DFT results

## rhombohedral Pt2RhMg4 [R-3m]
r²SCAN results
DOS at the Fermi level: 0.28 per eV per atom